DFT results

When the Os-Fe-Ga compound Os4FeGa5 [No. 123] (-0.8% (110) biaxial strain) is calculated with DFT (r2SCAN), the average DOS within approximately ±0.2 eV of the Fermi level is 0.664 states/eV per atom, the spin polarisation in the vicinity of the Fermi level is -17.90 % and the highest spin moment of any atom is 2.134 μ_B.
We ran DFT (LDA) on lead cadmium sulfide (Pb3Cd2S5) [No. 12] (remark: doubtful: it includes the strain energy of another functional's geometry) and found that its heat of formation is -0.57 eV/atom.
We ran DFT-PBEsol on ordered Ga0.25Al0.75As [No. 160] (-1% (0001) biaxial strain) and found that its total energy per atom referenced to zero strain is 2.378 meV atom⁻¹ and its average of the two in-plane principal stresses (tension taken as positive) is -1.641 GPa.
We ran DFT (r2SCAN) on GaTlF6 [R-3] and found that its elastic stiffness constant C33 is 83.93 GPa, its elastic stiffness constant C44 is 45.13 GPa, its polycrystalline Poisson's ratio ν (Hill average) is 0.212, its speed of sound (longitudinal, polycrystalline) is 3.333 km/s, its transverse acoustic velocity v_T in polycrystalline form is 2.015 km/s and its θ_D from the mean sound velocity is 280.2 K.
We ran PBEsol+U on calcium zinc oxide (CaZnO2) [No. 59] and found that its conduction-band effective mass is 0.30 m_e.
We ran Stillinger-Weber (force field) on Hg6Se4TeS [C222] and found that its lowest q = 0 optical phonon frequency ν_opt (minus sign if imaginary) is 51.67 cm^-1.
We ran hybrid DFT (HSE06) on C10H10Br2N2Pd [No. 12] (remark: doubtful: it includes the strain energy of another functional's geometry) and found that its heat of formation is -0.13 eV/atom.
When the Mn-Pd-Pt compound MnPd4Pt [No. 12] is calculated with DFT-PBEsol, the volume is 14.5 Å^3/atom.
We ran DFT (r2SCAN) on Mg2Cd2SSe3 [P3m1] and found that its θ_D from the mean sound velocity is 222.2 K.
When C14N2H6SeS [No. 1] (pressurized to 4.5 GPa) is calculated with r2SCAN+D3(BJ), the a-axis lattice constant is 3.484 Å, the b is 5.483 Å, the cell length c is 11.89 Å, the crystallographic density D_x is 2.319 g/cc, the mean nearest-neighbour (NN) spacing is 1.250 Å and the shortest Se–neighbor distance in the first coordination shell is 1.855 Å.
When the Y-Pd-Mn-Sn compound Y2PdMn3Sn4 [No. 115] is calculated with PBEsol+SOC, the average DOS within approximately ±0.2 eV of the Fermi level is 0.868 states/eV per atom, the highest spin moment of any atom is 3.683 μ_B and the maximum absolute m_orb over all atomic sites is 0.036 μ_B.
When Al4SiO8 [No. 12] is calculated with TASK, the calculated band gap is 7.21 eV. Experiment gives Al4SiO8 (mullite, Pbam) a band gap of 7.7 eV (single crystal, electron energy loss).